Computed values

orthorhombic GaInS₃ [Cmc2₁, No. 36] was studied in DD-r2SCANH with spin-orbit coupling, where its excess of the least direct gap over the band gap by DD-r2SCANH equals 0.14 eV.

Within r2SCAN meta-GGA, rhombohedral discandium carbide [R3̄m, No. 166] is found to have a net magnetic moment of 0.1 μB per atom.